gas-phase dissociative electron attachment e⁻ + MoCl4(NEtMe) → MoCl4⁻ + NEtMe by r2SCAN-D4//ωB97X-D3(BJ) (remark: not checked against measurements) → thermochemical reaction threshold ΔE(0 K) -0.72 eV
aqueous Si-O scission with HF as the etching species (Si(OSiH3)F2-OSiH3 cluster for SiO2), 1 further explicit water, etchant at 1 mol/L, associative path by LC-ωPBE-D3(BJ)/SMD//B3LYP-D4 (remark: this method missed its lab check) → maximum Gibbs energy rise from the reactants or any minimum to a later transition state at 25 °C 53.6 kJ/mol, log10 of the Eyring rate constant per bond (s⁻¹) at 25 °C and 1 M etchant 3.4
amorphous mixed oxide of indium, gallium and zinc in the atomic proportions 3:1:1, In atom (bonded to 6 O at 2.11 to 2.33 Å), sample 4, generated by quenching, no defect introduced by r2SCAN with semicore states (remark: such values missed their lab check, which had only other elements; a learned potential made the glass) → ¹¹⁵In nuclear quadrupole coupling constant (C_Q) -195 MHz
copper at the coincidence-lattice interface between Ru(0001) and the N-terminated (000-1) face of wurtzite-structure AlN, solute coverage 1 atom per 0.76 nm², 4:3 coincidence cell, 30° rotation, AlN strained 0.5% and 0.5% by DFT-PBEsol (remark: not checked against measurements; an idealized interface, with no sites tried inside the AlN) → lowest segregation energy, referenced to a substitutional site in bulk Ru (negative values favour segregation) -0.67 eV
isolated neutral N–Mn atom pair, head-on impact, CM-frame energies, lowest electronic state obtained by scalar-relativistic MP2 (remark: not checked against measurements; far from CCSD(T), as second order isn't enough) → minimum internuclear distance at a collision energy of 1 eV 1.218 angstrom, minimum internuclear distance at a collision energy of 3 eV 1.168 angstrom, minimum internuclear distance at a collision energy of 10 eV 1.056 angstrom
polar orthorhombic (Pca21) HfO2 with Sr on 3.12% of the cation sites and compensating vacancies on 1.56% of the O sites, (111) film, in-plane biaxial strain -2%, a single quasi-random Hf31SrO63 configuration, best (lowest) unconstrained path found for reversing P in 32 f.u. by r2SCAN+rVV10 → V/N_cation at the transition state 32.88 Å3, computed energy band gap (at the transition state) 4.26 eV
hydroxylated (101) face of α-cristobalite SiO2 with 4.9 OH nm⁻² present as single silanols, band of the C-O stretch of CO bonded to Mo (the higher in wavenumber of 2 such; one mode per cell) at the reacting site after the step Mo(CO)6 → Mo(CO)5* + CO, slab model with a cell area of 1.6 nm² by r2SCAN+rVV10 (remark: the product may have lower forms) → mean length of the bonds involved in the stretch 1.148 angstrom, Cartesian IFC between the bonded atoms in the bond direction 101.3 eV/Å²
gaseous Ru(PMe3), name: (trimethylphosphine)ruthenium by ωB97X-D3(BJ) → ZPVE 3.135 eV
a-In-Zn-O (cation ratio In:Zn = 1:5), Zn atom (neighbours O at 1.91, 1.92 and 1.95 Å; nearest metal Zn at 2.69 Å; 2.02 Å from the defect) at an O vacancy (charge +1; the missing O was bonded to 1 In and 4 Zn; nearest metals Zn at 2.0 Å, Zn at 2.0 Å, Zn at 2.0 Å, In at 2.5 Å and Zn at 2.7 Å) by LAK on r2SCAN geometries (remark: a learned potential made the glass; it may ionize in a larger cell; this form is never the stable one in HSE06) → local s spin magnetization inside the PAW sphere 0.026 electrons, p contribution to the atom's net spin in its projector augmented-wave (PAW) sphere 0.038 electrons, d contribution to the atomic spin moment inside the PAW sphere 0.006 electrons
a-Al2O3 slab with 7.2 surface OH per nm², full inhibitor layer of butylamine (bound by BuNH2 + OH* → C4H10N* + H2O), 1.11 nm² supercell, coverage of 3.6 molecules/nm² by r2SCAN+rVV10 (remark: this method missed its lab check on layers' densities and losses; one patch of a glass that a learned potential made; some protons have moved; the full layer is unfavourable at 200 °C and 100 Pa; the slab has a lower form) → average reaction energy per molecule 0.06 eV, reaction energy for re-adsorption of the most weakly bound molecule 0.32 eV
(0 0 1)-oriented WSi2 surface in I4/mmm, No. 139, outer planes as cut: Si/Si/W/Si at depths of 0.0/1.3/2.6/3.9 Å, axes: 3.2 × 3.2 × 7.9 Å by r2SCAN+rVV10//rev-vdW-DF2 (remark: not checked against measurements) → specific surface energy (at mid-range chemical potentials) 3.39 J/m²
CH3C(N)NC(CH2)CH2 adsorbate on Ni-terminated δ-Ni2Si(100) (lattice axes b < a < c) by RPBE//rev-vdW-DF2 (remark: the same calculation in rev-vdW-DF2 missed its lab check) → energy of formation from CH4(g), NH3(g) and H2(g) 7.35 eV